| crystal | symmetry | system | method | result |
|---|---|---|---|---|
| Ca6Sn2NF | Fm-3m | - | DFT (r2SCAN) | net moment 0.00 μB per atom |
| Be2PoTe | R3m | - | hybrid DFT (HSE06) | calculated band gap 2.25 eV |
| Ag2ZnSiS4 | Pc | (10-2) surface | DFT (r2SCAN) | surface energy 0.45 J/m² |
| KLaW2O8 | I-4 | - | DFT (r2SCAN) | net moment 0.00 μB per atom |
| OsBeGe | I4mm | - | hybrid DFT (HSE06) | calculated least direct gap 2.20 eV |
| GeOS | I212121 | - | DFT (r2SCAN) | calculated band gap 2.75 eV |
| Ga2AsTe | P-3m1 | carriers: electrons, level: amset-hse06, length: 16, thickness: 5, oxide: 1, gates: 2, supply: 0.7, off: -8 | hybrid DFT (HSE06) | mobility of electrons along the channel 550 cm²/(V s); rate at which polar phonons scatter the channel's electrons 12.6 per ps |
| Mo4BS8Cl3 | P-6 | - | r2SCAN+rVV10 | energy of formation -1.02 eV per atom |
| FeSbTe | P21/c | - | DFT (r2SCAN) | largest atomic moment 1.51 μB; magnetisation 0.00 T; size of the spin polarisation at Fermi level 0.00 %; lead of parallel spins over the best other order -44 meV per magnetic atom |
| Be2GeP2S | I-4m2 | temperature: 300 | Boltzmann equation in PET-MAD, on a structure that the potential relaxed and DFT didn't | mean lattice thermal conductivity at 300 K by the Boltzmann equation in a learned potential 57.86 W/(m K); lattice thermal conductivity in its best direction at 300 K by the Boltzmann equation in a learned potential 71.58 W/(m K); lattice thermal conductivity in its worst direction at 300 K by the Boltzmann equation in a learned potential 30.41 W/(m K); ratio of the best direction's lattice thermal conductivity to the worst's at 300 K by the Boltzmann equation in a learned potential 2.35; mean lattice thermal conductivity with one isotope of each element at 300 K by the Boltzmann equation in a learned potential 65.38 W/(m K); mean width of the phonons, as a share of their frequency, at 300 K by the Boltzmann equation in a learned potential 0.34 % |
| Sc3MoO6 | R-3 | - | r2SCAN+U | density 4.50 g/cm³; energy above competing phases 18 meV/atom |
| MnBeB3 | P2/m | (111) facet, no spin | DFT (PBEsol) | work function 4.51 eV |
| Ni3Au6O14 | R-3 | no spin | r2SCAN+U | volume 16.0 Å³ per atom |
| CdZnAs4 | P4_1 | temperature: 900, bands: hse06, carriers: holes, doping: 19 | r2SCAN's bands fitted to HSE06's (with spin-orbit coupling) | band gap of the bands used, in HSE06 with spin-orbit coupling 1.56 eV |
| BiCu2O4 | I-4 | - | r2SCAN+U | volume 11.2 Å³ per atom |
| PbTe2 | Pa-3 | temperature: 300 | Boltzmann equation in r2SCAN | mean lattice thermal conductivity at 300 K by the Boltzmann equation in r2SCAN 0.41 W/(m K); lattice thermal conductivity in its worst direction at 300 K by the Boltzmann equation in r2SCAN 0.41 W/(m K); ratio of the best direction's lattice thermal conductivity to the worst's at 300 K by the Boltzmann equation in r2SCAN 1.00; mean width of the phonons, as a share of their frequency, in r2SCAN at 300 K 7.2 % |